First-principles data

When gaseous V(NtBu)Br3⁺ (doublet, cation of: tribromo(tert-butylimido)vanadium) is calculated with ωB97X-D3(BJ), the largest Br-V-N angle is 106 degrees.